Calculated properties

When neutral antisite Ta on the Nb sublattice (TaNb) (next to 3 Nb and 5 Ta) in Ta3Nb8 [C2/m, no. 12] (33-atom simulation cell) is calculated with DFT-PBEsol, the DOS within ~0.4 eV of EF is 1.369 states/eV per atom.
When CrRh8 [I4/mmm, no. 139] is calculated with PET-OMat-S (machine-learned potential), the Hill shear modulus is 144.8 GPa, the E_Hill is 359.0 GPa, the elastic stiffness coefficient c11 is 445.9 GPa, the elastic stiffness coefficient c12 is 82.91 GPa, the elastic stiffness coefficient c13 is 164.2 GPa and the elastic stiffness coefficient c33 is 358.6 GPa.